Compound, System, Theory, Remark, E_des of the etch product [eV]
fluorine-terminated bixbyite-type Y2O3(111) with a F surface density of 3.1 nm⁻², "reaction Y(PMe3)* + 3 F* → Y vacancy + YF3(PMe3)(g) at a top Y atom (originally bonded to 3 O and 3 F), 1.94 nm² surface cell", ωB97M-V//r2SCAN+rVV10, not checked against measurements; a state may be metastable, 8.56